DFT results

According to r²SCAN, the antipolar Pbca phase of HfO2 with Sc substituted on 6.25% of the cation sites and 1.56% of the O sites vacant for charge compensation (in-plane cell vectors of the polar phase's (111) plane scaled by -3% biaxial strain, own orientation of lowest energy, one special quasi-random Hf30Sc2O63 cell) (remark: not checked against measurements) has an energy referenced to the polar Pca21 film of -26.6 meV per formula unit. According to r²SCAN, C on Si's site with added H near the interface of pseudomorphic Si0.75Ge0.25 on Si(001) (3.4 angstroms inside the Si0.75Ge0.25 from interface 1) (remark: one site in one model; shallow levels aren't counted) has a preferred charge state in the p-type limit (Fermi level at the Si0.75Ge0.25 VBM) of 0.00 e and a stable charge q at the Si0.75Ge0.25 conduction-band edge Fermi level position of -1 e. According to GGA-PBEsol, a rutile TiO2 supercell (16 formula units) with 1 In and 1 V substituting for Ti atoms (lowest-energy config. found, zero-stress cell, s.g. Cm, ideal-rutile axes a ≤ b, monodomain, const. strain, 0 K) (remark: the same calculation in r2SCAN+rVV10 missed its lab check; seems to include a switch that may be irreversible; the cell is polar, so this may be a frozen ferroelectric's response; undoped rutile TiO2 comes out much too soft) has an effective k value along c over ±1 MV/cm of 253, a field-induced polarisation along c at 1 MV/cm, stiffer sense of 12.32 μC cm⁻², a stored energy per unit volume at 1 MV/cm applied along c in the stiffer sense of 5.43 J/cm³, a field-induced polarization at 1 MV/cm along c (softer field polarity) of 32.29 μC cm⁻² and an energy stored per unit volume at 1 MV/cm with the field along c in the more easily polarised sense of 13.22 J/cm³. At the r²SCAN level, cleavage fracture on (01-12) planes in TiSi2 (titanium disilicide) in No. 180 (C40 structure, cut between atomic planes 0.44 Å apart, with 1 Si per cell outermost on one side and 2 Si per cell on the other) (remark: r2SCAN probably overstates the clean faces' magnetism) shows a traction at a rigid opening displacement of 1.4 Å of 16.6 GPa, a traction at a rigid opening displacement of 1.9 Å of 7.95 GPa, a traction at a rigid opening displacement of 2.6 Å of 3.24 GPa and a traction at a rigid opening displacement of 3.6 Å of 1.14 GPa. At the HISS level, interstitial F near the interface of amorphous HfO2 on amorphous InGaZn4O7 (4.6 Å into the amorphous HfO2 from interface 1, bonded to 2 Hf at charge +1, bonded to 3 Hf at charge -1, Fermi level at the VBM of amorphous InGaZn4O7, against F2 molecules) (remark: one site in one model; not checked against measurements) shows a ΔEf, charge state -1 of 0.26 eV. According to rev-vdW-DF2, NH3(ads) → NH2(ads) + H(ads) on Rh(211) at a CH2CHCH2 precoverage of 2.8 nm⁻² (surface cell area 1.07 nm²) has a transition-state N–H bond length for the bond being broken of 1.75 Å, a magnitude of the TS imaginary frequency with the slab atoms held fixed of 516 cm-1, a q_ads(TS), net Bader charge of -0.22 e and a ZPE correction to Ea,fwd of -0.27 eV. According to one-shot HSE06 on r2SCAN+rVV10 orbitals and geometries, a free-standing (111) film of 5 cation layers cut from non-polar orthorhombic (Pbcn) ZrO2 (indexed on a 5.0 × 5.6 × 5.2 Å cell, with 2 × (O replaced by NH) on each face per 48 Å² cell) (remark: not checked against measurements; the Pbcn crystal isn't quite a minimum; the bare film is only metastable; it may have no barrier to the lower form; sensitive to the arrangement of H; only metastable) has a ΔIP vs. bare film (bulk VBM reference, mean of both surfaces) of -0.59 eV. At the rev-vdW-DF2//r2SCAN+rVV10 level, the removal of one surface atom as Pd(g) on initially unpassivated palladium (111) surface with fluorine adsorbed to an areal density of 5.1 atoms/nm² (0.79 nm² surface cell) (remark: not checked against measurements; an upper bound; its electronic state is in doubt; r2SCAN+rVV10's magnetism here may be an artefact) shows an energy cost of removal at the easiest site found, with any ligands abstracted from the surface of 4.43 eV. At the rev-vdW-DF2 level, the band of the bend of OH bonded to two Hf (mixed with the skeletal bend at Mo bonded to five F and two O; symmetric Mo-F stretch of F bonded to Hf and Mo; the lower in wavenumber of 2 such; one mode per cell) at the reacting site before the step O-MoF5* + H2O → O-MoF4(OH)* + HF (earlier: MoF6 binds at O-H and loses F as HF) on hydroxylated monoclinic HfO2(-111) with terminal and bridging OH densities of 2.3 and 2.3 nm⁻² respectively (cell area 1.3 nm²) (remark: not checked against measurements; other bonds also changed, which the equation doesn't show; less sure, as it couples to atoms that were held) shows a surface-normal component of the infrared intensity per cell of 1.6 km/mol. According to GGA-PBEsol, the band of the bend of OH bonded to Hf and Si (mixed with the bend of OH bonded to Hf; Hf-O stretch of OH bonded to Hf; the lower in wavenumber of 2 such; 2 modes per cell) at the reacting site before the step Hf-O-H* + SiMe3(NMe2) → Hf-O-SiMe3* + HNMe2 (earlier: HfCl4 binds at O-H and loses Cl as HCl, then H2O replaces the grafted group's Cl with OH, releasing HCl (three times)) on α-cristobalite SiO2(101) with 4.9 single silanols per nm² (1.6 nm² cell) (remark: not checked against measurements; less sure, as it couples to atoms that were held) has a surface-normal component of the infrared intensity per cell of 14 km/mol. At the r2SCAN+rVV10 level, the etch step (*N)2(*NH)TiF + HCl(g) → (*N)2TiClF···*NH2 (HCl adding across the Ti-N back bond (to *NH); Ti in place of the reacting Si atom) on β-Si3N4(0001) surface with 6.0 NH2 groups and 6.0 NH groups per nm² (1.50 nm² surface cell) shows an outward dipole difference per cell, μ_final − μ_initial, between the surfaces after and before the step, with any gaseous product desorbed of -0.48 e Å. According to r2SCAN+rVV10, a bilayer of α-In2Se3-type Ga2Te3 (fourfold side down) on α-In2Se3-type Ga2Te3 (fourfold side up) in AcBbA BaAcB stacking (sites lettered from the bottom, anions in capitals) (remark: not checked against measurements; a layer's own planes slip at some shifts, so it may keep its form only by symmetry) has a d_int (distance between the layers' facing atomic planes) of 3.558 Å, a rigid-layer shear (C) mode frequency of 10.2 cm-1 and a wavenumber of the rigid-layer breathing mode of 18.8 cm-1. According to transition-state theory on RPBE//r2SCAN+rVV10, the reaction H2S(g) → SH* + H* (dissociative adsorption) at facing atoms of two dimer rows (bare Si and bare Si) on bare Si(001)-2×1 surface (2.36 nm² surface cell) (remark: r2SCAN+rVV10 missed its lab check on barriers; a state with two lone dangling bonds may have a lower, spin-polarized form) has a log k (base 10, s⁻¹) referenced to the adsorbed state, T = 400 °C of 11.4, a log k (base 10, s⁻¹) referenced to the adsorbed state, T = 600 °C of 11.7, a log k (base 10, s⁻¹) referenced to the adsorbed state, T = 800 °C of 11.9 and a log k (base 10, s⁻¹) referenced to the adsorbed state, T = 1000 °C of 12.0. According to HSE, gold incorporated on the germanium sublattice in rutile germanium dioxide (charge 0, spin 1/2, about C2h symmetry, nucleus: O with 2 Ge at 1.86 Å and 1 Au at 1.98 Å, 1.98 Å from the atom with the most spin, mean of 2 alike) has a ¹⁷O hyperfine coupling (Axx + Ayy + Azz)/3 of -41.5 MHz, a ¹⁷O anisotropic hfi parameter (A∥ − a)/2 of -7.73 MHz, a ¹⁷O nuclear quadrupole coupling e²Qq/h of 9.79 MHz, an asymmetry parameter η of 0.45, a Voronoi spin population of the atom of 0.043 electrons and a PAW-sphere s spin population of the atom of 0.005 electrons. According to r2SCAN with HSE06 band edges, interstitial Zn in Ga3AlP4 in P-43m (an ordered alloy, in the growth that favours it most, with chemical potentials relative to the elements of 0 eV for Zn) (remark: a lower state may be missing; not checked against measurements) has a formation energy at the VBM for charge state +2 of 0.33 eV, a formation energy at the VBM for charge state +1 of 1.63 eV and a formation energy for EF in the middle of the band gap of 2.62 eV. According to r²SCAN, an O atom (bonded to 2 Ga and 1 Zn; 2.69 Å from the defect) at interstitial H (charge -1; as a hydroxyl; nearest metals Ga at 2.5 Å, Zn at 2.5 Å, Zn at 2.5 Å, Ga at 3.0 Å and Ga at 3.0 Å) in amorphous ternary oxide containing gallium and zinc in a mole ratio of 2 to 1 (remark: such values missed their lab check; a learned potential made the glass; metals trap two of the electrons; includes a lasting rearrangement of the glass) has an oxygen-17 quadrupolar coupling C_Q of 5.81 MHz and an electric field gradient asymmetry parameter of 0.37. According to LAK on r2SCAN geometries, a Zn atom (bonded to 4 O; 2.49 Å from the defect) at an O vacancy (charge +2; the missing O was bonded to 2 Ga and 1 Zn; nearest metals Ga at 1.7 Å, Ga at 2.3 Å, Zn at 2.5 Å, Ga at 3.4 Å and Zn at 3.7 Å) in a-InGaZnO (In:Ga:Zn = 2:3:1) (remark: such values missed their lab check; a learned potential made the glass; includes a lasting rearrangement of the glass) has a ⁶⁷Zn quadrupole coupling constant (C_Q) of -22.0 MHz. At the PBE0-D3(BJ)/SMD//B3LYP-D4 with no outer waters level, the aqueous conversion of [HfCl3(H2O)4]⁺ (pentagonal bipyramidal, singlet) to [HfCl3(H2O)5]⁺ (dodecahedral, singlet) (atom balance closed with H2O(liq)) (remark: not checked against measurements) shows a standard Gibbs energy change at 25 °C of 21.1 kJ mol⁻¹. According to r²SCAN, cubic ZnS (F-43m) with Al at 3.12% of the Zn positions and a dopant density of 8.0 × 10²⁰ /cm³ (periodic dopants in charge state q = 0, undoped lattice parameters from r2SCAN, w/o SOC) (remark: not checked against measurements) has a number of delocalised electrons contributed per dopant of 1. At the optB86b-vdW on r2SCAN geometries level, vacancy-assisted nickel migration in HfB2 (hafnium diboride) in No. 191 (Hf-site substitutional–vacancy pair, vacancy also on the Hf site) (remark: not checked against measurements; may not be converged with the cell's size) shows an Eb(solute–vacancy), with Eb > 0 for attraction of -0.26 eV. At the r²SCAN level, a Ga atom (bonded to 5 O; 3.29 Å from the defect) at an O vacancy with one H 3.3 Å away (charge -1; as H on metal; the missing O was bonded to 3 In and 1 Zn; the metals nearest to the vacant site are In at 1.7 Å, In at 2.1 Å, In at 2.5 Å, In at 2.7 Å and Zn at 3.7 Å) in a-InGaZnO (In:Ga:Zn = 3:1:2) (remark: not checked against measurements; a learned potential made the glass; it may ionize in a larger cell; metals trap two of the electrons, and in HSE06 such forms are almost never as stable as charge +1; without the cell's charged background, about 0.2 eV higher per unit of positive charge; with the core hole its sign may differ) shows an initial-state contribution to the Ga 1s binding energy shift from the average over Ga atoms in the defect-free film of -0.31 eV and an initial-state ΔBE(Ga 1s) vs. the same atom without the defect of 0.02 eV. At the r²SCAN level, Hf migration by the vacancy mechanism in PtAl2 in Fm-3m (on Al's site, paired with a vacancy of Al) (remark: not checked against measurements; activation energies built on it missed their lab check) shows a 3D migration barrier of 1.07 eV and a highest transition-state energy among the impurity hops, referenced to the ground-state impurity–vacancy complex of 0.86 eV. According to HSE, a pair made of chlorine incorporated on the carbon sublattice and arsenic incorporated on the silicon sublattice in 4H-silicon carbide (4H polytype, charge -1, spin 1/2, on the hexagonal site of C and the hexagonal site of Si, about C1 symmetry, nucleus: C with 4 Si at 1.88 to 1.89 Å, 4.42 Å from the atom with the most spin) has a smallest-magnitude principal value of the ¹³C hyperfine tensor of 23.6 MHz, a ¹³C hyperfine tensor eigenvalue with the second-largest absolute value of 23.7 MHz, a ¹³C hyperfine tensor eigenvalue with the largest absolute value of 27.4 MHz and a core contribution to A_iso(¹³C) of -0.66 MHz. At the r2SCAN with half a core hole level, an O atom (neighbours Ga at 1.87 Å (which has 4 O), In at 2.18 Å (5 O), In at 2.26 Å (3 O), In at 2.34 Å (6 O); 2.45 Å from the defect) at an O vacancy (charge 0; the missing O was bonded to 2 In and 1 Ga; nearest metals In at 1.4 Å, Ga at 1.8 Å, In at 2.9 Å, In at 3.3 Å and Zn at 3.5 Å) in a-InGaZnO (In:Ga:Zn = 3:1:1) (1 eV smearing, energy calibration from the experimental ZnO peak position) (remark: not checked against measurements; a learned potential made the glass; includes a lasting rearrangement of the glass) shows a peak absorption cross section at the oxygen K edge (1st peak out of 5) of 1.02 Mb, a peak absorption cross section at the oxygen K edge (2nd peak out of 5) of 0.73 Mb, an O K-edge XANES intensity at the top of peak 3 of 5 (as a cross section) of 0.93 Mb, a cross section at the 4th of 5 maxima in the O K-edge XANES of 0.57 Mb and a cross section at the 5th of 5 maxima in the O K-edge XANES of 0.53 Mb. At the r2SCAN+rVV10 level, the reaction ZnEt2 → ZnEt* + Et* (dissociative adsorption) on bare MgO(100) (1.41 nm² cell) (remark: not checked against measurements) shows an E_ads of the unreacted molecule (negative = bound) of -0.94 eV. According to HSE, a near-interface Si vacancy, SiO2 on relaxed (001) Si0.25Ge0.75 (1.0 Å into the Si0.25Ge0.75 from interface 1, at a site bonded to 1 Ge + 1 O + 2 Si) (remark: one site in one model; a nearby site is lower; a lower state of another sort isn't counted; includes a wider rearrangement of the stack; its rebonding leaves an atom further out short of a bond; this method missed its lab check) has a 0/-1 CTL relative to the Si0.25Ge0.75 VBM of 0.24 eV, an energy from the 0/-1 defect transition level up to the Si0.25Ge0.75 CBM of 0.60 eV, an Et − Ev (0/-1), a-SiO2 of 4.59 eV and a trap depth below the conduction band of amorphous SiO2, 0/-1 transition of 2.88 eV. According to RPBE ΔSCF on r2SCAN+rVV10 geometries, a C atom (bonded to H and 2 C; one of 3 alike) of intact adsorbed pyridine on clean Si-Co-Si trilayer-terminated CoSi2(111) (at a coverage of 0.91/nm²) (remark: not checked against measurements) has a core-level C 1s binding-energy shift (relative to C bonded to H and 2 C in gaseous pyridine, a mean over 3 such atoms, after adding the adsorbate-free surface's work function) of -0.74 eV. According to HSE, an As dangling bond (backed by three Ga) with added OH near the interface of HfO2 on GaAs(110) (d = 1.1 Å from interface 2 into GaAs, lower GaAs(110)/HfO2 interface) (remark: one site in one model; the passivant doesn't stay bonded at the defect; the defect moves or rebonds away from this site; its depth differs with its charge) has a M_tot (spin) for charge state -1 of 1 μ_B and a largest local magnetic moment by Hirshfeld analysis, on As, charge state -1 of 0.63 μ_B. According to r2SCAN + Kubo-Greenwood on PBEsol geometries, amorphous V3Si (melt-quenched, begun with parallel moments, atoms at rest, two spin channels in parallel) (remark: the same calculation in PBEsol missed its lab check on glasses; spin mixing could raise it; this functional tends to overestimate metals' moments; a learned potential made the glass) has an electrical resistivity in the T → 0 limit of 167 uOhm cm. According to LAK on r2SCAN geometries, a Ga atom (bonded to 5 O; 3.21 Å from the defect) at an O vacancy holding two H (charge +2; as one H on metal and a hydroxyl; the missing O was bonded to 1 In, 1 Ga and 1 Zn; nearest metals Ga at 2.1 Å, Zn at 2.2 Å, In at 2.7 Å, Ga at 2.8 Å and Zn at 3.1 Å) in a-InGaZnO (In:Ga:Zn = 1:4:1) (remark: such values missed their lab check; a learned potential made the glass) has a ⁷¹Ga quadrupole coupling constant (C_Q) of 20.8 MHz. At the r²SCAN level, chromium incorporated on the hafnium sublattice in ordered Hf0.5Zr0.5O2 in No. 7 (total spin moment of 1 μB in the +1 charge state and 2 μB in the 0 charge state) shows a ΔQ in the one-dimensional configuration coordinate diagram (+1/0) of 2.81 amu^½ Å and a maximum atomic displacement between charge states +1 and 0 of 0.26 Å. At the r2SCAN ΔSCF on HSE06 geometries level, an O atom (bonded to 3 Al at 1.85 to 1.94 Å; 5.0 Å from the defect's centre; 0.6 Å into the amorphous Al2O3 from the interface) at an O vacancy (charge +2; 1.0 Å into the amorphous InGaZn4O7 from the interface) in a stack of amorphous Al2O3/amorphous InGaZn4O7 heterostructure (remark: atoms' shifts narrowly missed their lab check; one small model of the interface; includes a wider rearrangement of the stack) shows a change in the same atom's O 1s binding energy on introducing the defect of 1.08 eV.